DFT results

formula; space group; system; theory; remark; result
ordered Hf0.5Zr0.5O2; Pc, monoclinic; La_Zr-C_O pair, ordered alloy, lowest-energy configuration for each charge state; DFT-r2SCAN; not checked against measurements; "lowest diagonal component of the elastic dipole tensor in its principal axes, for charge state -1 and a Fermi level at the valence band edge (positive if it swells the crystal) 13.7 eV; middle eigenvalue of the elastic dipole tensor, charge state -1, E_F at the valence band maximum (positive for lattice expansion) 19.4 eV; highest principal component of the elastic dipole tensor, P_max (charge state -1, Fermi level at the valence band maximum, positive for expansion of the host) 31.8 eV"
aluminum arsenide; -; V_Al-Hf_Al pair, at the lowest point of the migration energy curve; DFT-r2SCAN; not checked against measurements; "lowest diagonal component of the elastic dipole tensor in its principal axes, for charge state -2 and a Fermi level at the valence band edge (positive if it swells the crystal) -7.1 eV; middle eigenvalue of the elastic dipole tensor, charge state -2, E_F at the valence band maximum (positive for lattice expansion) -3.3 eV; highest principal component of the elastic dipole tensor, P_max (charge state -2, Fermi level at the valence band maximum, positive for expansion of the host) -0.2 eV"
zinc-blende InP; F-43m; Ta on In's site, in its lowest form at each charge; DD-r2SCAN; -; "lowest diagonal component of the elastic dipole tensor in its principal axes, for charge state +1 and a Fermi level at the valence band edge (positive if it swells the crystal) -2.1 eV; middle eigenvalue of the elastic dipole tensor, charge state +1, E_F at the valence band maximum (positive for lattice expansion) -0.9 eV; highest principal component of the elastic dipole tensor, P_max (charge state +1, Fermi level at the valence band maximum, positive for expansion of the host) -0.9 eV"
diamond-cubic Ge; Fd-3m; Ni on Ge's site, in its lowest form at each charge; DFT-r2SCAN; -; "lowest diagonal component of the elastic dipole tensor in its principal axes, for charge state -2 and a Fermi level at the valence band edge (positive if it swells the crystal) -4.9 eV; middle eigenvalue of the elastic dipole tensor, charge state -2, E_F at the valence band maximum (positive for lattice expansion) -4.0 eV; highest principal component of the elastic dipole tensor, P_max (charge state -2, Fermi level at the valence band maximum, positive for expansion of the host) 2.5 eV"
gallium phosphide; -; Pt_Ga, lowest-energy structure taken separately for each charge; DFT-r2SCAN; "the spin is unsure; not checked against measurements"; "lowest diagonal component of the elastic dipole tensor in its principal axes, for charge state -1 and a Fermi level at the valence band edge (positive if it swells the crystal) -9.8 eV; middle eigenvalue of the elastic dipole tensor, charge state -1, E_F at the valence band maximum (positive for lattice expansion) 2.5 eV; highest principal component of the elastic dipole tensor, P_max (charge state -1, Fermi level at the valence band maximum, positive for expansion of the host) 2.5 eV"
cuprous oxide; Pn-3m, cubic; Mg_Cu-Cl_O pair, lowest-energy structure taken separately for each charge; DFT-r2SCAN; "the supercell may bias an open shell's anisotropy; not checked against measurements"; "lowest diagonal component of the elastic dipole tensor in its principal axes, for charge state -1 and a Fermi level at the valence band edge (positive if it swells the crystal) -10.9 eV; middle eigenvalue of the elastic dipole tensor, charge state -1, E_F at the valence band maximum (positive for lattice expansion) -6.4 eV; highest principal component of the elastic dipole tensor, P_max (charge state -1, Fermi level at the valence band maximum, positive for expansion of the host) -4.0 eV"
monoclinic zirconia; P21/c, monoclinic; Sb_i, at the lowest point of the migration energy curve; DFT-HSE06; "a rival form or path lies close; not checked against measurements"; "lowest diagonal component of the elastic dipole tensor in its principal axes, for charge state -1 and a Fermi level at the valence band edge (positive if it swells the crystal) 23.1 eV; middle eigenvalue of the elastic dipole tensor, charge state -1, E_F at the valence band maximum (positive for lattice expansion) 24.8 eV; highest principal component of the elastic dipole tensor, P_max (charge state -1, Fermi level at the valence band maximum, positive for expansion of the host) 29.4 eV"
zinc oxide; -; V_O-Ag_Zn pair, lowest-energy structure taken separately for each charge; DFT-HSE06; not checked against measurements; "lowest diagonal component of the elastic dipole tensor in its principal axes, for charge state +1 and a Fermi level at the valence band edge (positive if it swells the crystal) 10.3 eV; middle eigenvalue of the elastic dipole tensor, charge state +1, E_F at the valence band maximum (positive for lattice expansion) 12.4 eV; highest principal component of the elastic dipole tensor, P_max (charge state +1, Fermi level at the valence band maximum, positive for expansion of the host) 13.1 eV"
4H-silicon carbide; -; Ti_Si-As_Si pair, lowest-energy structure taken separately for each charge; DFT-HSE06; not checked against measurements; "P_min (q = 0), lowest principal value of the elastic dipole tensor P_ij (P > 0 for expansion) 9.0 eV; intermediate eigenvalue of the elastic dipole tensor in charge state 0 (positive for lattice expansion) 14.0 eV; largest eigenvalue of the defect force-dipole tensor at charge 0 (positive when the defect expands the lattice) 16.4 eV"
monoclinic HfO2; P21/c; C on O's site next to Sr on Hf's site, in its lowest form at each charge; DD-r2SCAN; not checked against measurements; "lowest diagonal component of the elastic dipole tensor in its principal axes, for charge state -2 and a Fermi level at the valence band edge (positive if it swells the crystal) 18.8 eV; middle eigenvalue of the elastic dipole tensor, charge state -2, E_F at the valence band maximum (positive for lattice expansion) 22.0 eV; highest principal component of the elastic dipole tensor, P_max (charge state -2, Fermi level at the valence band maximum, positive for expansion of the host) 33.5 eV"
hafnon (hafnium silicate); -; Ti_Hf-F_O pair, lowest-energy structure taken separately for each charge; DD-r2SCAN; not checked against measurements; "lowest diagonal component of the elastic dipole tensor in its principal axes, for charge state +1 and a Fermi level at the valence band edge (positive if it swells the crystal) -12.9 eV; middle eigenvalue of the elastic dipole tensor, charge state +1, E_F at the valence band maximum (positive for lattice expansion) -8.6 eV; highest principal component of the elastic dipole tensor, P_max (charge state +1, Fermi level at the valence band maximum, positive for expansion of the host) -4.3 eV"
beta-Ga2O3; C2/m; Be on Ga's site next to S on O's site, in its lowest form at each charge; DFT-HSE06; not checked against measurements; "lowest diagonal component of the elastic dipole tensor in its principal axes, for charge state +1 and a Fermi level at the valence band edge (positive if it swells the crystal) -7.8 eV; middle eigenvalue of the elastic dipole tensor, charge state +1, E_F at the valence band maximum (positive for lattice expansion) 3.9 eV; highest principal component of the elastic dipole tensor, P_max (charge state +1, Fermi level at the valence band maximum, positive for expansion of the host) 12.3 eV"
zirconium silicate; I41/amd, tetragonal; N_O-N_O pair, lowest-energy structure taken separately for each charge; DFT-HSE06; not checked against measurements; "P_min (q = 0), lowest principal value of the elastic dipole tensor P_ij (P > 0 for expansion) -4.3 eV; intermediate eigenvalue of the elastic dipole tensor in charge state 0 (positive for lattice expansion) 5.1 eV; largest eigenvalue of the defect force-dipole tensor at charge 0 (positive when the defect expands the lattice) 9.7 eV"
cubic boron nitride; -; C_N-Be_B pair, lowest-energy structure taken separately for each charge; DD-r2SCAN; not checked against measurements; "lowest diagonal component of the elastic dipole tensor in its principal axes, for charge state -1 and a Fermi level at the valence band edge (positive if it swells the crystal) 8.0 eV; middle eigenvalue of the elastic dipole tensor, charge state -1, E_F at the valence band maximum (positive for lattice expansion) 14.6 eV; highest principal component of the elastic dipole tensor, P_max (charge state -1, Fermi level at the valence band maximum, positive for expansion of the host) 14.6 eV"
gallium nitride; -; S_N-Li_Ga pair, lowest-energy structure taken separately for each charge; DFT-HSE06; not checked against measurements; "P_min (q = 0), lowest principal value of the elastic dipole tensor P_ij (P > 0 for expansion) 11.7 eV; intermediate eigenvalue of the elastic dipole tensor in charge state 0 (positive for lattice expansion) 15.7 eV; largest eigenvalue of the defect force-dipole tensor at charge 0 (positive when the defect expands the lattice) 16.9 eV"
rutile SnO2; P42/mnm; F on O's site next to In on Sn's site, in its lowest form at each charge; DFT-r2SCAN; not checked against measurements; "P_min (q = 0), lowest principal value of the elastic dipole tensor P_ij (P > 0 for expansion) 2.3 eV; intermediate eigenvalue of the elastic dipole tensor in charge state 0 (positive for lattice expansion) 6.7 eV; largest eigenvalue of the defect force-dipole tensor at charge 0 (positive when the defect expands the lattice) 8.4 eV"
aluminum nitride; -; Zn_Al-Li_Al pair, lowest-energy structure taken separately for each charge; DFT-HSE06; "the spin is unsure; not checked against measurements"; "P_min (q = 0), lowest principal value of the elastic dipole tensor P_ij (P > 0 for expansion) 7.7 eV; intermediate eigenvalue of the elastic dipole tensor in charge state 0 (positive for lattice expansion) 12.4 eV; largest eigenvalue of the defect force-dipole tensor at charge 0 (positive when the defect expands the lattice) 13.1 eV"
carbon; Fd-3m, cubic; Mg_C-Be_C pair, lowest-energy structure taken separately for each charge; DFT-r2SCAN; -; "lowest diagonal component of the elastic dipole tensor in its principal axes, for charge state -2 and a Fermi level at the valence band edge (positive if it swells the crystal) 16.5 eV; middle eigenvalue of the elastic dipole tensor, charge state -2, E_F at the valence band maximum (positive for lattice expansion) 39.9 eV; highest principal component of the elastic dipole tensor, P_max (charge state -2, Fermi level at the valence band maximum, positive for expansion of the host) 39.9 eV"
bixbyite yttrium oxide; -; W_i, at the lowest point of the migration energy curve; DFT-PBEsol; "the supercell may bias an open shell's anisotropy; not checked against measurements"; "lowest diagonal component of the elastic dipole tensor in its principal axes, for charge state +2 and a Fermi level at the valence band edge (positive if it swells the crystal) 6.9 eV; middle eigenvalue of the elastic dipole tensor, charge state +2, E_F at the valence band maximum (positive for lattice expansion) 9.1 eV; highest principal component of the elastic dipole tensor, P_max (charge state +2, Fermi level at the valence band maximum, positive for expansion of the host) 14.3 eV"
CaF2; Fm-3m; La on Ca's site next to a vacancy of Ca, in its lowest form at each charge; DD-r2SCAN; not checked against measurements; "lowest diagonal component of the elastic dipole tensor in its principal axes, for charge state -1 and a Fermi level at the valence band edge (positive if it swells the crystal) 11.2 eV; middle eigenvalue of the elastic dipole tensor, charge state -1, E_F at the valence band maximum (positive for lattice expansion) 12.4 eV; highest principal component of the elastic dipole tensor, P_max (charge state -1, Fermi level at the valence band maximum, positive for expansion of the host) 13.7 eV"
alpha-alumina; -; V_O-La_Al pair, lowest-energy structure taken separately for each charge; DD-r2SCAN; "the supercell may bias an open shell's anisotropy; not checked against measurements"; "lowest diagonal component of the elastic dipole tensor in its principal axes, for charge state +1 and a Fermi level at the valence band edge (positive if it swells the crystal) 21.4 eV; middle eigenvalue of the elastic dipole tensor, charge state +1, E_F at the valence band maximum (positive for lattice expansion) 22.2 eV; highest principal component of the elastic dipole tensor, P_max (charge state +1, Fermi level at the valence band maximum, positive for expansion of the host) 28.6 eV"
alpha-quartz SiO2; P3221; Al on Si's site next to interstitial Li, in its lowest form at each charge; DFT-r2SCAN; not checked against measurements; "P_min (q = 0), lowest principal value of the elastic dipole tensor P_ij (P > 0 for expansion) 2.0 eV; intermediate eigenvalue of the elastic dipole tensor in charge state 0 (positive for lattice expansion) 2.5 eV; largest eigenvalue of the defect force-dipole tensor at charge 0 (positive when the defect expands the lattice) 6.0 eV"
zinc-blende ZnS; -; Pt_i, at the lowest point of the migration energy curve; DFT-r2SCAN; not checked against measurements; "P_min (q = 0), lowest principal value of the elastic dipole tensor P_ij (P > 0 for expansion) 9.3 eV; intermediate eigenvalue of the elastic dipole tensor in charge state 0 (positive for lattice expansion) 9.5 eV; largest eigenvalue of the defect force-dipole tensor at charge 0 (positive when the defect expands the lattice) 15.1 eV"
rhombohedral perovskite lanthanum aluminate; -; Be_i, at the lowest point of the migration energy curve; DFT-HSE06; "rough, as the host's stress is far from linear; a rival form or path lies close; not checked against measurements"; "lowest diagonal component of the elastic dipole tensor in its principal axes, for charge state +2 and a Fermi level at the valence band edge (positive if it swells the crystal) 1.5 eV; middle eigenvalue of the elastic dipole tensor, charge state +2, E_F at the valence band maximum (positive for lattice expansion) 8.6 eV; highest principal component of the elastic dipole tensor, P_max (charge state +2, Fermi level at the valence band maximum, positive for expansion of the host) 32.6 eV"
CuAu-I ordered InGaAs2; P-4m2; interstitial Br, an ordered alloy, in the lowest form on its migration path; DFT-r2SCAN; not checked against measurements; "lowest diagonal component of the elastic dipole tensor in its principal axes, for charge state -1 and a Fermi level at the valence band edge (positive if it swells the crystal) -0.1 eV; middle eigenvalue of the elastic dipole tensor, charge state -1, E_F at the valence band maximum (positive for lattice expansion) 9.0 eV; highest principal component of the elastic dipole tensor, P_max (charge state -1, Fermi level at the valence band maximum, positive for expansion of the host) 23.3 eV"
sinoite (disilicon dinitride oxide); -; C_i, at the lowest point of the migration energy curve; DFT-PBEsol; "a rival form or path lies close; not checked against measurements"; "P_min (q = 0), lowest principal value of the elastic dipole tensor P_ij (P > 0 for expansion) 2.4 eV; intermediate eigenvalue of the elastic dipole tensor in charge state 0 (positive for lattice expansion) 5.6 eV; largest eigenvalue of the defect force-dipole tensor at charge 0 (positive when the defect expands the lattice) 9.6 eV"
hexagonal lanthanum oxide; -; V_O-Y_La pair, lowest-energy structure taken separately for each charge; DFT-HSE06; not checked against measurements; "P_min (q = 0), lowest principal value of the elastic dipole tensor P_ij (P > 0 for expansion) -0.6 eV; intermediate eigenvalue of the elastic dipole tensor in charge state 0 (positive for lattice expansion) -0.5 eV; largest eigenvalue of the defect force-dipole tensor at charge 0 (positive when the defect expands the lattice) 0.9 eV"
α-quartz GeO2; P3121; interstitial Fe, in the lowest form on its migration path; DFT-HSE06; "a rival form or path lies close; the supercell may bias an open shell's anisotropy; not checked against measurements"; "lowest diagonal component of the elastic dipole tensor in its principal axes, for charge state +2 and a Fermi level at the valence band edge (positive if it swells the crystal) -2.8 eV; middle eigenvalue of the elastic dipole tensor, charge state +2, E_F at the valence band maximum (positive for lattice expansion) 0.8 eV; highest principal component of the elastic dipole tensor, P_max (charge state +2, Fermi level at the valence band maximum, positive for expansion of the host) 2.3 eV"
C-type scandium oxide; -; V_Sc-Fe_Sc pair, at the lowest point of the migration energy curve; DFT-PBEsol; "a rival form or path lies close; the supercell may bias an open shell's anisotropy; not checked against measurements"; "lowest diagonal component of the elastic dipole tensor in its principal axes, for charge state -3 and a Fermi level at the valence band edge (positive if it swells the crystal) 4.0 eV; middle eigenvalue of the elastic dipole tensor, charge state -3, E_F at the valence band maximum (positive for lattice expansion) 4.8 eV; highest principal component of the elastic dipole tensor, P_max (charge state -3, Fermi level at the valence band maximum, positive for expansion of the host) 11.6 eV"
gallium arsenide; -; H_i-Ga_As pair, lowest-energy structure taken separately for each charge; DD-r2SCAN; -; "P_min (q = 0), lowest principal value of the elastic dipole tensor P_ij (P > 0 for expansion) 0.8 eV; intermediate eigenvalue of the elastic dipole tensor in charge state 0 (positive for lattice expansion) 7.5 eV; largest eigenvalue of the defect force-dipole tensor at charge 0 (positive when the defect expands the lattice) 7.7 eV"
c-indium oxide; -; H_i-Zn_In pair, lowest-energy structure taken separately for each charge; DFT-HSE06; not checked against measurements; "P_min (q = 0), lowest principal value of the elastic dipole tensor P_ij (P > 0 for expansion) -3.9 eV; intermediate eigenvalue of the elastic dipole tensor in charge state 0 (positive for lattice expansion) -1.9 eV; largest eigenvalue of the defect force-dipole tensor at charge 0 (positive when the defect expands the lattice) 1.6 eV"
θ-TaN; P-6m2; Au on Ta's site next to a vacancy of Ta, in the lowest form on its migration path; DFT-PBEsol; "a rival form or path lies close; not checked against measurements"; "P_min, lowest principal value of the elastic dipole tensor P_ij (P > 0 for expansion) -17.5 eV; second-largest principal component of the elastic dipole tensor (positive if the defect expands the lattice) 5.7 eV; maximum eigenvalue of the elastic dipole tensor P_ij (positive = expansive) 6.0 eV"